Relaxed structures from a DFT study of Cu on Zn's site in MgZnO2 (Pmc21)

They can include metastable forms and reference structures, such as a clean host or a free molecule. Learned potentials proposed many of the starting structures, and made any amorphous part.

A periodic cell (CuMg16O32Zn15, charge +3, net moment 2 μB), relaxed in HSE06:
64
Lattice="-6.5291 5.614 5.1527 -6.5291 5.614 -5.1527 -6.5291 -5.614 5.1527" pbc="T T T"
Mg -6.535 4.652 -2.582
O -8.16 3.751 -1.991
O -4.899 3.766 -1.983
O -9.804 6.526 -1.979
Mg -13.091 0.955 0.028
Mg -9.764 0.955 0.028
Mg -6.517 0.951 0.001
Mg -3.28 0.951 0.001
Zn -8.155 3.742 -0.015
Zn -4.899 3.743 0
Zn -11.428 3.77 -0.002
Mg -13.053 6.57 0.006
Mg -9.803 6.57 0.006
Zn -11.428 9.353 -0.015
O -8.142 1.877 0.584
O -4.898 1.882 0.593
O -13.061 4.678 0.603
O -9.794 4.678 0.603
O -6.532 4.711 0.582
O -11.428 7.492 0.597
O -13.054 10.311 0.601
O -11.428 1.869 0.737
Mg -9.791 -0.962 2.571
Mg -6.525 -0.97 2.571
Mg -3.272 -0.97 2.571
Cu -11.427 1.81 2.618
Zn -14.755 1.904 2.552
Zn -8.1 1.904 2.552
Zn -4.898 1.879 2.572
Mg -13.083 4.628 2.575
Mg -9.771 4.628 2.574
Mg -6.522 4.671 2.58
Zn -14.682 7.491 2.577
Zn -11.427 7.508 2.565
O -13.049 1 3.123
O -9.806 1 3.123
O -11.427 3.611 3.129
O -8.167 -1.863 3.161
O -4.898 -1.893 3.188
O -6.521 0.912 3.174
O -4.899 3.749 3.157
O -14.711 3.752 3.169
O -8.144 3.752 3.169
O -13.04 6.516 3.166
O -9.814 6.516 3.166
O -16.328 6.558 3.2
Zn -8.171 -1.872 5.138
Mg -13.079 0.976 5.158
Mg -9.776 0.976 5.159
Zn -14.706 3.738 5.151
Zn -11.428 3.721 5.185
Zn -8.15 3.738 5.15
O -8.184 -3.737 5.737
O -9.794 -0.903 5.735
O -11.428 1.85 5.725
O -13.05 4.675 5.73
O -9.806 4.675 5.73
O -14.702 1.87 5.753
O -8.153 1.87 5.753
O -16.331 4.697 5.754
Mg -9.804 -0.943 7.732
Zn -14.702 1.877 7.73
Zn -11.427 1.867 7.71
O -13.055 0.944 8.353

A periodic cell (CuMg16O32Zn15, charge +3), relaxed in DD-RSH-CAM with forces of up to 0.17 eV/Å left:
64
Lattice="-6.5291 5.614 5.1527 -6.5291 5.614 -5.1527 -6.5291 -5.614 5.1527" pbc="T T T"
Mg -6.521 4.375 -2.761
Mg -9.781 4.679 -2.551
O -4.923 3.739 -1.972
O -8.151 3.772 -1.985
O -9.78 6.537 -1.961
Mg -9.736 0.879 0
Mg -3.317 0.928 0.002
Mg -6.549 0.953 0.023
Zn -8.159 3.745 0.007
Zn -4.922 3.716 0.03
Zn -11.459 3.897 -0.007
Mg -13.061 6.573 0.049
Mg -9.791 6.577 0.007
Zn -11.411 9.308 -0.007
O -13.098 10.29 0.495
O -11.486 1.816 0.551
O -4.917 1.835 0.615
O -8.195 1.854 0.609
O -13.091 4.689 0.63
O -9.805 4.692 0.595
O -11.425 7.456 0.626
O -6.545 4.65 0.668
O -11.899 1.462 1.842
Zn -15.018 2.065 2.408
Mg -9.78 4.739 2.539
Mg -9.841 -0.985 2.575
Mg -6.569 -0.941 2.615
Zn -8.081 1.84 2.564
Zn -4.936 1.832 2.589
Mg -6.566 4.522 2.636
Mg -16.378 4.661 2.64
Mg -13.118 4.671 2.584
Zn -11.446 7.443 2.606
Zn -14.682 7.47 2.635
O -4.906 -1.851 3.181
O -8.199 -1.833 3.188
O -6.536 0.903 3.238
Cu -10.93 2.135 3.171
O -8.266 3.697 3.173
O -4.912 3.706 3.188
O -14.721 3.757 3.191
O -11.456 3.8 3.214
O -16.349 6.541 3.198
O -13.074 6.514 3.217
O -9.81 6.535 3.21
O -9.759 0.852 3.307
Mg -6.644 -4.732 4.983
Zn -8.185 -1.852 5.149
Zn -14.706 3.734 5.186
Zn -8.242 3.695 5.158
Mg -9.722 0.845 5.321
Zn -11.475 3.858 5.298
O -11.37 1.882 5.592
O -8.175 -3.78 5.686
O -9.814 -0.992 5.841
O -14.712 1.867 5.775
O -8.156 1.85 5.81
O -16.35 4.679 5.775
O -13.111 4.71 5.808
O -9.808 4.697 5.796
Mg -13.055 0.941 5.876
Zn -11.344 1.936 7.749
Zn -14.807 1.942 7.763
O -13.045 0.914 8.094

A periodic cell (CuMg16O32Zn15, charge +3, net moment 2 μB), relaxed in DD-RSH-CAM with forces of up to 0.13 eV/Å left:
64
Lattice="-6.5291 5.614 5.1527 -6.5291 5.614 -5.1527 -6.5291 -5.614 5.1527" pbc="T T T"
Mg -6.541 4.291 -2.759
Mg -9.774 4.682 -2.561
O -4.912 3.741 -1.979
O -8.174 3.755 -1.967
O -9.785 6.534 -1.95
Zn -11.44 4.036 -0.061
Mg -9.661 0.853 -0.021
Mg -3.326 0.935 0.002
Mg -6.537 0.971 0.031
Zn -8.16 3.744 0.022
Zn -4.909 3.725 0.02
Mg -9.778 6.594 0.015
Zn -11.406 9.306 -0.004
Mg -13.069 6.586 0.056
O -11.575 1.747 0.487
O -13.101 10.261 0.511
O -4.91 1.847 0.622
O -8.185 1.859 0.625
O -13.08 4.693 0.648
O -9.793 4.71 0.615
O -11.422 7.453 0.631
O -6.537 4.647 0.654
O -11.989 1.476 1.68
Zn -15.043 2.075 2.413
Mg -9.809 -0.986 2.6
Mg -6.566 -0.934 2.609
Zn -8.112 1.815 2.602
Zn -4.939 1.833 2.597
Mg -6.554 4.493 2.611
Mg -16.376 4.667 2.626
Mg -13.096 4.697 2.615
Mg -9.793 4.724 2.577
Zn -11.429 7.438 2.611
Zn -14.703 7.462 2.633
O -8.17 -1.851 3.194
O -4.9 -1.85 3.174
O -6.521 0.9 3.249
O -8.244 3.702 3.173
O -4.896 3.707 3.193
O -14.716 3.765 3.188
O -16.361 6.538 3.209
O -13.08 6.55 3.224
O -9.794 6.541 3.214
O -9.707 0.822 3.32
Cu -10.958 2.135 3.263
O -11.452 3.881 3.259
Mg -6.742 -4.807 4.925
Zn -8.256 3.678 5.145
Zn -8.17 -1.854 5.151
Zn -14.69 3.737 5.184
Mg -9.714 0.838 5.294
Zn -11.473 3.881 5.284
O -11.376 1.883 5.616
O -8.183 -3.781 5.697
O -9.8 -0.997 5.839
O -8.16 1.849 5.822
O -14.698 1.872 5.766
O -16.346 4.681 5.785
O -13.116 4.73 5.815
O -9.794 4.711 5.801
Mg -13.05 0.934 5.883
Zn -14.806 1.943 7.747
Zn -11.354 1.931 7.73
O -13.06 0.889 8.077

A periodic cell (CuMg16O32Zn15, charge +1, net moment 2 μB), relaxed in DD-RSH-CAM with forces of up to 0.15 eV/Å left:
64
Lattice="-6.5291 5.614 5.1527 -6.5291 5.614 -5.1527 -6.5291 -5.614 5.1527" pbc="T T T"
Mg -6.507 4.636 -2.596
Mg -9.791 4.662 -2.576
O -4.899 3.74 -1.985
O -8.149 3.771 -1.998
O -9.768 6.531 -1.974
Mg -13.073 0.932 0.015
Mg -9.78 0.931 0.014
Mg -6.529 0.951 -0.003
Mg -3.268 0.952 -0.002
Zn -8.159 3.744 -0.005
Zn -4.899 3.736 0.007
Zn -11.428 3.782 0.013
Mg -9.79 6.566 0
Zn -11.428 9.347 -0.013
O -8.168 1.854 0.587
O -4.899 1.852 0.591
O -13.063 4.694 0.602
O -9.793 4.693 0.603
O -6.532 4.702 0.598
O -11.427 7.464 0.576
O -13.061 10.302 0.599
O -11.426 1.848 0.764
Mg -9.817 -0.983 2.555
Mg -6.535 -0.953 2.578
Zn -14.7 1.889 2.561
Cu -11.423 1.904 2.616
Zn -8.153 1.887 2.561
Zn -4.898 1.861 2.579
Mg -13.087 4.684 2.563
Mg -9.774 4.683 2.564
Mg -6.527 4.671 2.577
Zn -14.696 7.489 2.574
Zn -11.428 7.474 2.569
O -12.928 0.95 3.127
O -9.922 0.941 3.127
O -11.433 3.722 3.118
O -4.898 -1.865 3.186
O -8.176 -1.847 3.155
O -6.556 0.917 3.179
O -14.692 3.755 3.16
O -8.167 3.754 3.159
O -4.9 3.75 3.152
O -16.336 6.545 3.202
O -13.065 6.532 3.179
O -9.791 6.531 3.18
Zn -8.167 -1.871 5.148
Mg -13.046 0.945 5.166
Mg -9.807 0.943 5.165
Mg -6.536 0.952 5.152
Zn -14.688 3.741 5.153
Zn -8.168 3.742 5.153
Zn -11.429 3.764 5.177
O -8.157 -3.761 5.739
O -14.674 1.849 5.724
O -8.18 1.849 5.723
O -11.426 1.869 5.714
O -9.795 -0.914 5.751
O -16.324 4.687 5.751
O -13.054 4.695 5.755
O -9.802 4.695 5.753
Mg -9.802 -0.942 7.729
Zn -14.688 1.872 7.727
Zn -11.427 1.872 7.717
O -13.047 0.931 8.355

A periodic cell (CuMg16O32Zn15, net moment 1 μB), relaxed in DD-RSH-CAM with forces of up to 0.16 eV/Å left:
64
Lattice="-6.5291 5.614 5.1527 -6.5291 5.614 -5.1527 -6.5291 -5.614 5.1527" pbc="T T T"
Mg -6.528 4.656 -2.588
O -8.162 3.758 -2.002
O -4.895 3.757 -2.001
O -9.795 6.53 -1.979
Mg -3.267 0.947 -0.008
Mg -9.808 0.953 -0.008
Mg -6.536 0.953 -0.002
Zn -11.433 3.748 -0.006
Zn -8.164 3.744 -0.009
Zn -4.901 3.745 -0.007
Mg -9.8 6.56 -0.01
Zn -11.428 9.357 -0.011
O -11.451 1.861 0.584
O -8.176 1.857 0.578
O -4.899 1.857 0.574
O -13.062 4.699 0.605
O -9.795 4.695 0.596
O -6.533 4.695 0.601
O -11.429 7.471 0.576
O -13.058 10.308 0.598
Mg -3.269 -0.952 2.571
Mg -9.792 -0.943 2.574
Mg -6.528 -0.946 2.57
Zn -14.7 1.869 2.564
Cu -11.471 1.863 2.567
Zn -8.17 1.864 2.574
Zn -4.899 1.867 2.566
Mg -13.052 4.677 2.573
Mg -9.787 4.675 2.565
Mg -6.53 4.663 2.572
Zn -14.698 7.484 2.571
Zn -11.427 7.483 2.57
O -8.16 -1.859 3.149
O -11.41 3.775 3.148
O -8.164 3.754 3.15
O -4.9 -1.861 3.154
O -13.043 0.913 3.152
O -9.797 0.918 3.194
O -6.531 0.92 3.176
O -14.683 3.756 3.151
O -4.896 3.754 3.151
O -16.331 6.532 3.173
O -13.064 6.542 3.18
O -9.794 6.539 3.174
Mg -6.54 -4.668 5.138
Zn -8.161 -1.866 5.143
Mg -13.068 0.941 5.14
Mg -6.534 0.948 5.146
Zn -8.162 3.746 5.142
Zn -14.692 3.751 5.147
Zn -11.425 3.756 5.141
Mg -9.795 0.946 5.153
O -8.165 -3.755 5.727
O -14.695 1.858 5.719
O -11.437 1.859 5.712
O -8.164 1.86 5.731
O -9.796 -0.923 5.754
O -16.329 4.7 5.753
O -13.062 4.699 5.752
O -9.79 4.696 5.754
Mg -9.794 -0.952 7.723
Zn -14.692 1.87 7.715
Zn -11.432 1.87 7.711
O -13.061 0.919 8.321

A periodic cell (CuMg16O32Zn15, charge -1), relaxed in DD-RSH-CAM with forces of up to 0.13 eV/Å left:
64
Lattice="-6.5291 5.614 5.1527 -6.5291 5.614 -5.1527 -6.5291 -5.614 5.1527" pbc="T T T"
Mg -9.791 4.675 -2.569
Mg -6.536 4.666 -2.579
O -8.171 3.741 -1.993
O -4.9 3.743 -1.998
O -9.815 6.543 -1.971
Mg -6.527 0.942 -0.011
Mg -3.268 0.942 -0.013
Mg -13.058 0.957 0.019
Mg -9.8 0.957 0.014
Zn -11.428 3.735 0.014
Zn -8.161 3.748 -0.004
Zn -4.899 3.749 -0.006
Mg -9.791 6.569 -0.005
Zn -11.428 9.366 -0.002
O -11.428 1.861 0.42
O -8.147 1.86 0.575
O -4.898 1.857 0.571
O -13.071 4.71 0.596
O -9.786 4.71 0.599
O -6.526 4.691 0.614
O -11.428 7.475 0.581
O -13.064 10.299 0.6
Mg -9.791 -0.95 2.577
Mg -6.535 -0.94 2.584
Cu -11.405 1.837 2.611
Zn -14.683 1.865 2.576
Zn -8.167 1.865 2.576
Zn -4.897 1.875 2.566
Mg -16.323 4.665 2.58
Mg -13.05 4.656 2.571
Mg -9.806 4.659 2.574
Mg -6.534 4.667 2.578
Zn -14.705 7.478 2.576
Zn -11.43 7.467 2.576
O -8.156 -1.874 3.157
O -4.898 -1.831 3.153
O -13.183 0.847 3.219
O -9.667 0.846 3.221
O -6.508 0.928 3.182
O -14.696 3.763 3.157
O -8.16 3.762 3.156
O -4.9 3.762 3.157
O -11.428 3.887 3.212
O -16.318 6.52 3.182
O -13.074 6.539 3.175
O -9.785 6.543 3.172
Zn -8.168 -1.864 5.147
Mg -13.055 0.954 5.137
Mg -9.798 0.952 5.139
Mg -6.537 0.956 5.147
Zn -14.685 3.746 5.149
Zn -11.428 3.737 5.141
Zn -8.173 3.748 5.149
O -8.181 -3.751 5.727
O -14.693 1.863 5.741
O -8.163 1.866 5.742
O -9.803 -0.922 5.77
O -11.426 1.853 5.77
O -16.321 4.687 5.755
O -13.071 4.703 5.773
O -9.788 4.704 5.774
Zn -14.678 1.862 7.729
Zn -11.429 1.879 7.769
O -13.066 0.905 8.339

A periodic cell (CuMg16O32Zn15, charge +3, net moment 2 μB), relaxed in DD-RSH-CAM:
64
Lattice="-6.5291 5.614 5.1527 -6.5291 5.614 -5.1527 -6.5291 -5.614 5.1527" pbc="T T T"
Mg -9.787 4.624 -2.567
Mg -6.536 4.674 -2.598
O -8.139 3.767 -1.996
O -4.896 3.795 -1.992
O -9.78 6.515 -1.99
Mg -13.08 0.939 0.023
Mg -9.778 0.941 0.022
Mg -6.534 0.942 -0.033
Zn -11.439 3.755 0.002
Zn -8.148 3.753 -0.024
Zn -4.908 3.775 -0.005
Mg -9.794 6.553 -0.008
Zn -11.424 9.39 0.001
Mg -3.281 0.911 0.137
Mg -13.064 6.555 0.183
O -8.149 1.861 0.575
O -4.92 1.857 0.616
O -13.059 4.669 0.619
O -9.802 4.683 0.591
O -6.538 4.707 0.594
O -11.416 7.483 0.563
O -13.06 10.312 0.603
O -11.433 1.846 0.759
Mg -6.484 -1.021 2.514
Zn -14.686 1.9 2.548
Zn -8.233 1.969 2.504
Zn -4.607 2.061 2.497
Mg -9.812 4.515 2.513
Zn -11.556 7.602 2.511
Mg -9.785 -0.951 2.563
Cu -11.43 1.808 2.608
Mg -13.082 4.622 2.577
Mg -16.311 4.725 2.57
Mg -6.534 4.687 2.563
Zn -14.709 7.499 2.596
O -13.009 0.997 3.119
O -9.822 0.979 3.139
O -11.45 3.581 3.108
O -13.033 6.506 3.145
O -4.899 -1.888 3.177
O -8.139 -1.827 3.155
O -14.718 3.751 3.15
O -8.162 3.778 3.166
O -4.895 3.798 3.161
O -16.317 6.556 3.221
O -6.729 0.833 3.279
O -10.079 6.373 3.272
Mg -13.058 0.934 5.135
Zn -14.719 3.766 5.12
Zn -8.174 -1.866 5.168
Mg -9.786 0.947 5.167
Zn -11.424 3.709 5.177
Zn -8.156 3.74 5.171
O -8.185 -3.763 5.719
O -9.796 -0.916 5.749
O -11.437 1.833 5.719
O -14.689 1.853 5.74
O -13.049 4.681 5.726
O -8.173 1.855 5.756
O -16.321 4.701 5.767
O -9.816 4.656 5.764
Zn -14.374 2.044 7.609
Zn -11.371 1.851 7.707
O -13.038 0.938 8.36

A periodic cell (CuMg16O32Zn15, charge +3, net moment 2 μB), relaxed in HSE06 with forces of up to 0.18 eV/Å left:
64
Lattice="-6.5291 5.614 5.1527 -6.5291 5.614 -5.1527 -6.5291 -5.614 5.1527" pbc="T T T"
Mg -6.537 4.334 -2.752
Mg -9.78 4.67 -2.563
O -4.91 3.742 -1.97
O -8.172 3.765 -1.964
O -9.781 6.524 -1.951
Zn -11.444 4.044 -0.057
Mg -9.679 0.877 -0.003
Mg -3.322 0.938 0.003
Mg -6.541 0.979 0.038
Zn -8.158 3.746 0.013
Zn -4.898 3.72 0.017
Mg -9.779 6.593 0.015
Zn -11.407 9.309 -0.001
Mg -13.069 6.595 0.058
O -11.577 1.742 0.535
O -13.096 10.274 0.505
O -8.187 1.875 0.636
O -4.908 1.85 0.628
O -6.529 4.646 0.621
O -13.084 4.69 0.642
O -9.795 4.7 0.612
O -11.419 7.458 0.638
O -12.007 1.477 1.744
Zn -15.027 2.058 2.422
Mg -9.81 -0.996 2.595
Mg -6.568 -0.94 2.61
Zn -8.123 1.823 2.607
Zn -4.936 1.829 2.596
Mg -6.55 4.49 2.594
Mg -16.371 4.659 2.643
Mg -13.102 4.689 2.613
Mg -9.796 4.707 2.576
Zn -11.436 7.443 2.614
Zn -14.7 7.475 2.639
O -8.171 -1.865 3.197
O -4.906 -1.859 3.184
O -6.525 0.903 3.248
Cu -10.977 2.115 3.243
O -14.709 3.749 3.194
O -8.235 3.706 3.174
O -4.898 3.697 3.196
O -16.36 6.542 3.214
O -13.084 6.547 3.225
O -9.795 6.539 3.206
O -9.704 0.81 3.321
O -11.459 3.873 3.252
Mg -6.737 -4.8 4.901
Zn -8.252 3.687 5.143
Zn -8.174 -1.863 5.155
Zn -14.696 3.744 5.182
Mg -9.712 0.843 5.301
Zn -11.475 3.876 5.269
O -11.365 1.891 5.611
O -8.171 -3.787 5.704
O -14.697 1.88 5.743
O -9.797 -1.002 5.846
Mg -13.044 0.94 5.846
O -8.157 1.863 5.827
O -16.351 4.686 5.781
O -13.118 4.726 5.809
O -9.798 4.705 5.793
Zn -14.806 1.935 7.731
Zn -11.349 1.93 7.725
O -13.051 0.89 8.06
